Simulation summary

Within DFT-r2SCAN, Ba-doped polar orthorhombic Hf0.5Zr0.5O2 (Pca2₁) with Ba on 3.12% of cation sites and charge-compensating vacancies on 1.56% of O sites ((111) film with εxx = εyy = -2% in the film plane, one Zr16Hf15BaO63 SQS supercell, homogeneous reversal, former spacer layers carrying the polarization afterwards and former polar layers acting as spacers) (remark: the same calculation in r2SCAN+rVV10 missed its lab check; real films switch at far lower fields) is found to have an ideal coercive field from the steepest point of the switching energy profile, forward of 11.8 MV/cm and a theoretical intrinsic coercivity from the steepest slope of the polarization-reversal path, backward of 4.7 MV/cm.

The band of the umbrella of CH3 bonded to C (mixed with the scissor of CH2 bonded to C and Ru; C-C stretch of CH2 bonded to C and Ru; the lower in wavenumber of 2 such; one mode per cell) at the reacting site after the step Ru(dmbd)(CO)3 → Ru(dmbd)(CO)2* + CO* (dmbd = 2,3-dimethylbutadiene) on bare tungsten (110) substrate (lateral cell size 1.1 nm²) was studied in r2SCAN+rVV10 (remark: the product may have lower forms), where its fraction of the band's vibrational character from the assigned motion equals 36 %.

The reaction Al(OiPr)2* + F* + iPrOH(g) → Al(OiPr)3* + HF(g) at a top Al atom (originally bonded to 3 F and 3 O) on fluorinated α-Al2O3(0001), with 10.2 F per nm² (in a rebuilt form of the surface, 1.37 nm² cell) was studied in rev-vdW-DF2//r2SCAN+rVV10 (remark: not checked against measurements; the surface has many rebuilt forms, and lower ones may exist), where its ΔE_rxn for the ligand-uptake step equals 0.09 eV.

Within r2SCAN with a full core hole, an O atom (neighbours Ga at 1.89 Å (which has 5 O), Ga at 1.92 Å (5 O), Ga at 2.04 Å (5 O)) in amorphous Ga-Zn oxide (Ga:Zn = 5:1) (defect-free, quenched sample 7, 1 eV broadening, energy scale calibrated to ZnO's measured peak) (remark: such values missed their lab check; a learned potential made the glass) is found to have a rising-edge energy at 0.25 Mb in the O K-edge absorption spectrum of 532.12 eV, a center of mass of the O K-edge XAS spectrum between 528 and 548 eV of 538.87 eV, a 1st peak energy in O K-XANES (of 2 peaks) of 534.1 eV and an absorption peak position E_peak at the O K edge (peak 2 of 2) of 541.5 eV.

the reaction CHC* → C2* + H* on Rh(100) was studied in optB88-vdW//rev-vdW-DF2 (remark: not checked against measurements), where its reaction energy relative to isolated adsorbed species, without coadsorbate interactions equals 0.82 eV.

Within RPBE on r2SCAN+rVV10 geometries, a shorted capacitor of polar (Pca21) Hf0.5Zr0.5O2 (001) between N-ended TiN(111) electrodes (8 cation planes thick, ordered alloy, rock-salt TiN strained to fit the film, abrupt single-domain model, polarization counted from cubic fluorite, with 1 O added for each outermost cation at its top interface, at the bottom electrode) (remark: the same calculation in r2SCAN+rVV10 missed its lab check; an electrode reconstructed; sensitive to spin; includes any change in the interface's bonding) is found to have a Φn(P away from electrode) − Φn(P toward electrode) of -2.12 eV.

Within ωB97M-V/SMD//B3LYP-D4, the aqueous cleavage of the In-O bond of [In(OH)3-OSi(OH)3]⁻ (a cluster model of a silicate of In) by H3PO4 (3 further explicit waters, etchant at 1 mol/L, a path on which the metal first binds the new group) (remark: this method missed its lab check; includes the metal's uptake of water; the metal may hold too few waters; forms with a further bridge, which can be much lower, were left out) is found to have an electronic energy of the first transition state relative to the separated reactants (In-O forms and In-O breaks) of -127.3 kJ/mol, an electronic energy of the hydrogen-transfer transition state (TS2) referenced to the infinitely separated reactants of -145.2 kJ/mol and an Eel(product complex) − Eel(separated reactants) of -154.9 kJ/mol.

Within LAK on r2SCAN geometries, a Zn atom (bonded to 3 O and 1 H; to 4 O without the defect; 1.68 Å from the defect) at an O vacancy holding one H (charge +1; as H on metal; the missing O was bonded to 1 In, 1 Ga and 2 Zn; nearest metals Zn at 1.9 Å, Zn at 2.0 Å, Ga at 2.4 Å, In at 2.4 Å and Zn at 2.9 Å) in amorphous In-Ga-Zn-O (In:Ga:Zn = 1:3:6) (remark: such values missed their lab check; a learned potential made the glass) is found to have a C_Q(⁶⁷Zn) of -17.1 MHz.